First-principles data

gaseous Mn(CO)2, name: dicarbonylmanganese by B2GP-PLYP-D3(BJ)//ωB97X-D3(BJ) (remark: not checked against measurements; a ground state's spin is unsure; spin-contaminated) => first VDE of the corresponding monoanion 0.37 eV
bare Cu(111) substrate, ordered monolayer of the alcohol C18H38O (R-OH → RO* + ½ H2, R = octadecyl), 1-molecule cell, 3.64 molecules/nm² by BEEF-vdW on rev-vdW-DF2 geometries (remark: this kind of calculation missed its lab check; such changes were mostly too negative) => coating-induced work function change -1.38 eV
OH-terminated amorphous SiO2 (4.1 OH/nm²), reaction O-H* + O-WF5* → (O)2WF4* + HF (later ligand exchange; following O-H* + WF6 → O-WF5* + HF; the grafted W is bonded to one O of the surface), lateral cell area of 1.45 nm² by RPBE//r²SCAN+rVV10 (remark: not checked against measurements; one patch of a glass that a learned potential made) => overall reaction energy, products separated 0.68 eV, reaction energy to separated products at the most favourable site found 0.90 eV, pre-desorption reaction energy (to adsorbed products) 0.67 eV, desorption energy of the gas-phase product 0.01 eV
OH-terminated amorphous InGaZnO4 (6.9 OH/nm²), reaction O-TaCl4* + H2O → O-TaCl3(OH)* + HCl (co-reactant's ligand exchange; following O-H* + TaCl5 → O-TaCl4* + HCl; the grafted Ta is bonded to one O and one OH of the surface), lateral cell area of 1.16 nm² by HSE06-D3(BJ)//r²SCAN+rVV10 (remark: not checked against measurements; one patch of a glass that a learned potential made) => energy of reaction between isolated reactants and isolated products 0.19 eV, reaction energy ΔE, separated reactants → adsorbed products (before desorption) -0.26 eV, desorption energy of the gas-phase product 0.45 eV
(NH2 + H)/AlN(10-10) at full coverage (one NH2 atop each surface Al, one H atop each surface N), band of the rock of NH2 bonded to Al (the higher in wavenumber of 2 such; one mode per cell) at the reacting site after the step N-H* + Hf(NMe2)4 → N-Hf(NMe2)3* + HNMe2, A_cell = 0.9 nm² by rev-vdW-DF2 (remark: not checked against measurements; the product may have lower forms; less sure, as it couples to atoms that were held) => IR intensity per cell from the dynamic dipole normal to the surface 2.2 km/mol
aqueous-phase reaction C3H7NO2 = C3H6NO2⁻ + H⁺, ligand, in any protonation state: β-alaninate by ωB97M-V/SMD//B3LYP-D4 with 12 explicit outer waters plus a DLPNO-CCSD(T) correction found without them (remark: the method's mean absolute error on like measurements is 1.0 log units) => pK_a at 25 °C 10.2
CH3C(O)2CC(CH2)O adsorbate on Rh(211) by RPBE//rev-vdW-DF2 (remark: the same calculation in rev-vdW-DF2 missed its lab check) => reaction energy to form it from the gases CH4, H2O and H2 8.36 eV
substitutional Li on the W site in amorphous WN, arithmetic mean over sites by RPBE on r²SCAN geometries (remark: not checked against measurements; a learned potential made the glass; only 1 site gave a value; sites were chosen for an easy hop of the host's atom) => dopant–vacancy pair binding energy, adjacent W vacancy, positive if attractive -0.62 eV
gas-phase reaction Ir(CH2CHCHCH2)Cp → IrCp + CH2CHCHCH2 by a collision-limit estimate on ωB97M(2)//PBE0-D3(BJ) with Lindemann falloff (remark: not checked against measurements; the products need a change of spin) => log10 of the upper-bound rate coefficient in s⁻¹ (300 °C, 100 Pa N2 buffer gas) -24.0
dissociation of gaseous MoO2Cl(NH2)⁺ into MoOCl(NH2) and O⁺ by ωB97M-V//ωB97X-D3(BJ) (remark: not checked against measurements; a ground state's spin is unsure) => dissociation energy (T = 0 K) 9.60 eV
CN overlayer on Ti5Si3(0001) with both Si and Ti exposed, lateral cell area: 1.44 nm² by rev-vdW-DF2 (remark: the program warned about an electronic state) => Φ at 0.7 adsorbates per nm² 4.61 eV, average net Bader charge on each adsorbate at 0.7 nm^-2 -1.97 e, Φ at 2.8 adsorbates per nm² 4.84 eV, average net Bader charge on each adsorbate at 2.8 nm^-2 -1.91 e, Φ at 3.5 adsorbates per nm² 4.91 eV, average net Bader charge on each adsorbate at 3.5 nm^-2 -1.95 e
N-containing SiO2 on Si(110), Si dangling bond (backed by three Si, a centre of the Pb family) near the interface, 1.0 Å deep in Si, measured from interface 2 by DFT-HSE06 (remark: one site in one model; this method failed its lab check) => ε_vert(+1→0) − EV(Si) 0.33 eV, ionic relaxation energy in charge state 0 after a vertical transition from charge state +1 0.26 eV, ε_vert(0→+1) − EV(Si) -0.09 eV, ionic relaxation energy in charge state +1 after a vertical transition from charge state 0 0.17 eV, configuration-coordinate difference ΔQ between the +1 and 0 charge states 2.3 amu^½ Å